Calculated properties

SrLaAgIn, (110)-oriented film, ≈8-Å-thick layer | r²SCAN | WF 3.16 eV
LiTaCoGa (space group F-43m, #216), Ta-site Hf, 1 out of 8 | GGA-PBEsol | substitution energy E$_{sub}$ -0.13 eV
Sn$_{3}$GeSi$_{2}$ (space group I-4m2, #119), neutral vacancy on the Sn sublattice (next to 4 Si), 30-atom supercell | HISS | max. atomic spin moment m$_{s}$ 0.227 μB
TeO2 (space group Fdd2), (010) surface, 10.6 Å film | r2SCAN+rVV10 | ionization energy 6.08 eV
PdAg5Sn2 (space group P3m1) | HSE | K$_{0}$ 74 GPa
Y$_{3}$Sc$_{4}$N$_{7}$ (space group Imm2, #44), N-site Si (site 3 of 7), 1 out of 14 | HSE (remark: doubtful) | net magnetic moment of the simulation cell (spin only) 0.500 μB | max. atomic spin moment m$_{s}$ 0.122 μB
thortveitite-type Sc$_{2}$Ge$_{2}$O$_{7}$, Sc-site Er, 1 out of 6 | HSE (remark: doubtful) | calculated maximum bandgap in the neighbourhood of the Fermi energy 6.058 eV
Cs2NaYCl6 (space group Fm-3m), neutral Cs vacancy, 30-atom cell | HISS (remark: doubtful) | net magnetic moment of the simulation cell (spin only) 1 μB
K2ThF6 (space group P-62m, No. 189), substitutional O on the F site (10-fold site), dopant: O, 16.7% | rSCAN | net magnetic moment of the simulation cell (spin only) 1 μB | max. atomic spin moment m$_{s}$ 0.741 μB
La$_{4}$SnPTe$_{2}$ (space group P2/m, #10), neutral P-on-Te antisite (site 2 of 2), 32-atom supercell, elemental reference states | PET-OMat-S (machine-learned potential) | formation energy E$_{f}$ 0.30 eV
Ge$_{2}$S$_{3}$Se (space group Cm, #8), Se-site Te, 1 out of 6 | r²SCAN (remark: doubtful: it includes the strain energy of another functional's geometry) | substitution energy E$_{sub}$ 0.49 eV
Fe$_{7}$Co$_{2}$PtNi$_{4}$ (space group P2/m, #10), Co-site Cu, 1 out of 4 | MACE-MPA-0 (machine-learned potential) | substitution energy E$_{sub}$ 0.14 eV